Simulation summary

DFT-r2SCAN gives LiCoF4 (#14) (remark: not the ground state) a calculated electronic band gap of 1.06 eV.
DFT-PBEsol predicts that Ge3Si3N8 (#174) has a calculated electronic band gap of 3.15 eV.
Experiment gives bulk SnO2 (P42/mnm) a band gap of 3.6 eV (bulk). PBE+D3 gives a (001)-oriented surface of rutile SnO2 (4.8 Å thin film) a calculated electronic band gap of 0.30 eV.
HSE06@PBE predicts that CaPb3I8 (#164) has a calculated electronic band gap of 3.30 eV.
HSE03 predicts that Sn2ZnO3 (#11) has a calculated electronic band gap of 1.41 eV.
PW91 predicts that CdZnTe2 (#122) has a calculated electronic band gap of 0.98 eV.
DFT (LDA) gives a (11-20)-oriented surface of TaNbN2 (#187) (5.8 Å thin film) a calculated electronic band gap of 0.00 eV.
HSE06@PBE predicts that Mg2SSe (#156) has a calculated electronic band gap of 3.67 eV.